Simulation summary

When ZnS (zinc sulphide) (No. 156) is calculated with M06-SX, the calculated widest DOS gap near the Fermi level E_F is 3.556 eV and the calculated HOMO-LUMO energy gap ΔE_HL is 3.556 eV. In the lab, ZnS (zinc blende, F-43m) shows a band gap of 3.7 eV.

When the (110) surface of SrCaSn (No. 216) (slab thickness = 13.6 Å) is calculated with SCAN (remark: doubtful: it includes the strain energy of another functional's geometry), the surface energy per unit area is 0.63 J m⁻².

When a neutral Cl vacancy defect (1-fold site) in MnCl₄ (manganese tetrachloride) (No. 13) (Cl-rich limit, 30-atom supercell) is calculated with rVV10, the ΔE_f is 1.07 eV.

When a Se-on-O substitution in cassiterite (tin dioxide) (doped with 3.12% selenium) is calculated with GGA-PBEsol, the calculated widest DOS gap near the Fermi level E_F is 0.438 eV and the calculated HOMO-LUMO energy gap ΔE_HL is 0.438 eV. In experiments on undoped SnO2 (P42/mnm), the band gap is 3.6 eV (bulk).

We ran r²SCAN on the (110) surface of Hf₅In₃ (No. 123) (slab thickness = 10.9 Å) and found that its calculated band-gap energy is 0.00 eV.

When a neutral Zn vacancy (site 3 of 8) in Zn8SSe7 (P3m1) (48-atom cell) is calculated with SOGGA11 (remark: doubtful: the moment doesn't fit the electron count, so bands are partly filled on this k-mesh), the calculated widest DOS gap near the Fermi level E_F is 1.721 eV and the calculated HOMO-LUMO energy gap ΔE_HL is 0.000 eV.

We ran HSE on Tl₂VF₆ (No. 225) and found that its maximum site-projected spin moment is 1.018 μB.

We ran HSE on Te substituting for Sn in α-Sn (Fd-3m) (1 in 32) and found that its energy of substitution is 1.13 eV.

We ran r²SCAN+rVV10 on the (110) surface of YScRuAg (No. 99) (slab thickness = 7.0 Å) and found that its E_vac − E_F is 3.75 eV.

We ran r²SCAN on InHf₂Zr₃N₄ (No. 12) and found that its mass density is 9.146 g/cc, its mean NN distance is 2.243 Å, its unit cell dimension b is 3.276 Å, its lattice parameter c is 6.596 Å, its angle between the a and c axes of the conventional cell is 104.1 deg and its mean Zr–neighbor distance (3 nearest neighbors) is 2.308 Å.

We ran HSE on the (110) surface of MgZrRhIn (No. 216) (slab thickness = 11.6 Å) (remark: doubtful: it includes the strain energy of another functional's geometry) and found that its surface energy per unit area is 1.54 J m⁻².

When the (10-10) surface of LaScCu4 (P6/mmm) (11.0 Å film) is calculated with HSE (remark: doubtful: it includes the strain energy of another functional's geometry), the surface energy per unit area is 1.27 J m⁻².

When the (001) surface of CaMgGe (Pnma) (8.3 Å film) is calculated with GGA-PBEsol, the surface energy per unit area is 0.90 J m⁻².

When the (001) surface of CaPdIn₂ (No. 63) (slab thickness = 15.5 Å) is calculated with vdW-DF2, the density of states within about 0.2 eV of the Fermi energy is 0.548 states/eV per atom.

When the (100) surface of K₂PdTe₂ (No. 71) (slab thickness = 8.0 Å) is calculated with HISS, the calculated band-gap energy is 0.00 eV.

We ran MACE-MPA-0 (machine-learned potential) on Zn substituting for Cu in Cu3SbS4 (P-43m) (1 in 12) and found that its energy of substitution is -0.68 eV.